Computed values

the gas-phase reaction HfCl4 + H2O → HfCl3(OH) + HCl
functional: transition-state theory on ωB97M-V//PBE0-D3(BJ)
remark: not checked against measurements; the barrier from the reactants' complex may be much higher
log10 of the pseudo-first-order rate coefficient (s⁻¹) at 200 °C under 100 Pa of the co-reactant: 1.7
log10 of the pseudo-first-order rate coefficient (s⁻¹) at 300 °C under 100 Pa of the co-reactant: 2.1
log10 of the pseudo-first-order rate coefficient (s⁻¹) at 400 °C under 100 Pa of the co-reactant: 2.3

gas-phase reaction Sn(tBu)(NMe2)3 + HF → Sn(tBu)F(NMe2)2 + HNMe2
functional: transition-state theory on r2SCAN-D4//PBE0-D3(BJ)
remark: not checked against measurements; the reactants first form a complex; the barrier from the reactants' complex may be much higher; at the collision or kT/h limit
log10 of the pseudo-first-order rate coefficient (s⁻¹) at 400 °C under 100 Pa of the co-reactant: 6.9